| Compound | Case | Theory | Remark | Result |
|---|---|---|---|---|
| the aqueous cleavage of the Si-Cl bond of Si(OH)3-Cl by acid hydrolysis with H3O⁺ | 3 further explicit waters, etchant at 1 mol/L, associative path | PBE0-D3(BJ)/SMD//B3LYP-D4 | this method missed its lab check; probably too high, as the hydronium must stay beside the bond | Gibbs energy barrier at 25 °C (largest rise from the reactants or any minimum reached first) 67.0 kJ/mol; log10 of the Eyring rate per bond in s⁻¹ (25 °C, 1 mol/L of etchant) 1.0 |
| aqueous-phase H$_{2}$O$_{2}$ oxidation of the SiF$_{3}$-SiH$_{3}$ cluster model of Si at its Si-Si bond | 3 further explicit waters, etchant at 1 mol/L, multistep oxidation | ωB97M-V/C-PCM//B3LYP-D4 | this method missed its lab check | Gibbs energy barrier at 25 °C (largest rise from the reactants or any minimum reached first) 73.1 kJ/mol; log10 of the Eyring rate per bond in s⁻¹ (25 °C, 1 mol/L of etchant) 0.0 |
| aqueous-phase oxidation by the HO$_{2}$⁻ anion of the Ge–H bond in SiGe modeled as a GeH(SiH$_{3}$)(OH)–H cluster | 3 further explicit waters, etchant at 1 mol/L, an alternative to the lowest path found, one-step oxidation | ωB97M-V/C-PCM//B3LYP-D4 | this method missed its lab check; probably too high, as this functional overestimates saddles with a long O-O bond; ωB97M-V's barriers for Ge and SiGe are far above those from measured etch rates | Gibbs energy barrier at 25 °C (largest rise from the reactants or any minimum reached first) 132.4 kJ/mol |
| neutral aqueous hydrolysis of GeH$_{2}$(OH)–SnH$_{3}$ (a cluster mimicking GeSn) at the Ge–Sn bond | 3 further explicit waters, in pure water, direct path with no adduct | ωB97M-V/C-PCM//B3LYP-D4 | this method missed its lab check | Gibbs energy barrier at 25 °C (largest rise from the reactants or any minimum reached first) 123.9 kJ/mol; log10 of the Eyring rate per bond in s⁻¹ (25 °C, in pure water) -8.9 |